Computed values

We ran scalar-relativistic r2SCAN on a single gas-phase pair of neutral He and Ge atoms (different orbitals for different spins, lowest state found) and found that its expectation value of S² at a separation of 1.3 Å is 2.01, its expectation value of S² at a separation of 1.4 Å is 2.01, its expectation value of S² at a separation of 1.5 Å is 2.01, its expectation value of S² at a separation of 1.6 Å is 2.01, its expectation value of S² at a separation of 1.8 Å is 2.01 and its expectation value of S² at a separation of 2 Å is 2.01. When a Si dangling bond (backed by two Si and one Ge, a model of the Pb1 centre) near the interface of SiO2 on Si0.75Ge0.25(001) strained to Si (1.0 Å into the Si0.75Ge0.25 from interface 1, total charge 0, reaction: Si-H + H2O → Si-OH + H2) is calculated with r2SCAN+rVV10 + transition-state theory with a kT/h prefactor (remark: one path at one site in one model; the products have a lower arrangement; not checked against measurements), the zero-point-corrected log10 of the reverse reaction rate in s⁻¹ at 125 °C is -5.3 and the zero-point-corrected log10 of the reverse reaction rate in s⁻¹ at 400 °C is 2.4. We ran rev-vdW-DF2 on the surface reaction RuF₅* + H* ⟶ RuF₄* + HF* on the Ru(0001) slab (remark: this method missed its lab check; probably too high; only an estimate, as no saddle converged) and found that its E_act vs. separately adsorbed reactants is 1.47 eV. We ran ωB97M-V//ωB97X-D3(BJ) on the gas-phase oxidative addition Ru(CH3)Cp(CO) + HI → RuH(CH3)CpI(CO) (remark: this method missed its lab check on transition metals' reaction enthalpies) and found that its enthalpy of reaction at 298 K is -137.5 kJ/mol, its reaction Gibbs energy Δ_rG at 100 °C and 1 bar is -75.4 kJ/mol, its reaction Gibbs energy Δ_rG at 200 °C and 1 bar is -58.6 kJ/mol, its reaction Gibbs energy Δ_rG at 300 °C and 1 bar is -41.8 kJ/mol and its reaction Gibbs energy Δ_rG at 400 °C and 1 bar is -25.0 kJ/mol. When the 48 In atoms in In-Ga-Zn oxide (amorphous, 4:1:1 metal atomic ratio) (quenched, defect-free, sample ID 2) is calculated with HSE06 on r2SCAN geometries (remark: such values missed their lab check, which had only other elements; a learned potential made the glass), the absolute indium-115 quadrupolar coupling C_Q averaged over all indium atoms is 205 MHz, the ⟨abs(C_Q)⟩ of ¹¹⁵In over the 24 sites with 5 In–O bonds each is 211 MHz and the ⟨abs(C_Q)⟩ of ¹¹⁵In over the 23 sites with 6 In–O bonds each is 202 MHz. We ran r²SCAN on an O atom (bonded to 1 In, 1 Ga and 2 Zn; 2.85 Å from the defect) at an O vacancy holding one H (charge +1; as H on metal; the missing O was bonded to 1 Ga and 2 Zn; nearest metals Ga at 1.7 Å, Zn at 1.9 Å, Zn at 2.9 Å, Ga at 3.4 Å and Zn at 3.4 Å) in amorphous In-Ga-Zn oxide (In:Ga:Zn = 1:1:4) (remark: such values missed their lab check; a learned potential made the glass) and found that its ¹⁷O C_Q is 1.46 MHz and its quadrupolar asymmetry parameter η_Q is 0.87. When the reaction SiF3N(CH3)2* → SiF2N(CH3)2* + F* on Si-terminated hexagonal MoSi2(10-11) is calculated with RPBE//rev-vdW-DF2, the E_TS − E(gas-phase reactant) is 1.72 eV. We ran RPBE//rev-vdW-DF2 on the reaction CH3OH* + F* → CH3O* + HF* on Ir(111) (remark: not checked against measurements) and found that its reaction energy relative to isolated adsorbed species, without coadsorbate interactions is 0.21 eV. When one H2O molecule in a-SiOₓ (x = 1.5, Si₄₄O₆₆ model) (at one supercell's bottleneck, ringed by 7 Si and 6 O atoms and centred 1.92 Å from the nearest atom of the empty host, with a closest H–O contact of 1.60 Å) is calculated with r2SCAN on r2SCAN+rVV10 geometries (remark: not checked against measurements; the glass is a bond-switching model), the permeation activation energy E_P (maximum along the most favorable pathway through the glass, measured from the free gas) is 0.41 eV and the diffusion barrier (highest point on the lowest-barrier path through the glass, relative to the lowest-energy site) is 0.87 eV. When a single gas-phase pair of neutral P and Br atoms (different orbitals for different spins, lowest state found) is calculated with scalar-relativistic r2SCAN, the expectation value of S² at a separation of 1.8 Å is 2.01 and the expectation value of S² at a separation of 2 Å is 2.01. We ran a collision-limit estimate on ωB97M-V//PBE0-D3(BJ) on the gas-phase reaction Cr(iPr-fmd)3 → Cr(iPr-fmd)2 + iPr-fmd (iPr-fmd: N,N'-diisopropylformamidinato) (remark: not checked against measurements) and found that its log10 of the upper-bound first-order rate constant (s⁻¹) in the high-pressure limit at 200 °C is -8.6, its log10 of the upper-bound first-order rate constant (s⁻¹) in the high-pressure limit at 300 °C is -3.2 and its log10 of the upper-bound first-order rate constant (s⁻¹) in the high-pressure limit at 400 °C is 0.6. We ran DD-PBE0 on HSE06 geometries on C on the O site (C_O) in α-Al₂O₃ [R3̄c, no. 167] (charge 0, spin 1, about C2 symmetry, nucleus: Al with 5 O at 1.83 to 2.06 Å and 1 C at 2.09 Å, 2.09 Å from the atom with the most spin, mean of 2 alike) (remark: the isotropic part lacks core polarization) and found that its isotropic hyperfine parameter a for ²⁷Al is 38.1 MHz and its ²⁷Al dipolar hyperfine coupling b (A_∥ = a_iso + 2b) is 6.46 MHz.